First-principles data

- In₂AlGaS₂Se₂ [Pm, monoclinic]: PBEsol+D3(BJ) calculated band gap 1.03 eV
- Hf₂H₄SeS₃ [Cm, monoclinic]: rVV10 (remark: doubtful) hole mass (harmonic mean over directions) 0.344 m_e
- MgLaCuGa [F-43m]: PET-MAD-S 1.6 (machine-learned potential) lowest optical phonon at the zone centre (negative if imaginary) 72.97 cm⁻¹
- Ni-In compound NiIn₂ [I4/mcm, tetragonal]: hybrid DFT (HSE06) volume 18.6 Å³/atom
- Ga₃Al₂BP₆ [P3m1, trigonal]: DFT (r2SCAN) formation energy -0.45 eV/atom
- Cs₂KNa₃H₄F₂ [C2, monoclinic]: DFT (PBEsol) hole mass (harmonic mean over directions) 1.606 m_e, shear modulus (Hill average) 11.02 GPa, Young's modulus (Hill average) 27.83 GPa, highest zone-centre vibration of the computed cell 902.6 cm⁻¹, Poisson's ratio (Hill average) 0.263, longitudinal speed of sound in a polycrystal 3.436 km/s
- Hf3TaC [Pm-3m]: hybrid DFT (HSE06) calculated band gap 0.00 eV
- Cu3AsS4 [Pmn21], +1% biaxial strain in the (100) plane, other dimensions held: DFT (PBEsol) lowest optical phonon at the zone centre (negative if imaginary) 62.65 cm⁻¹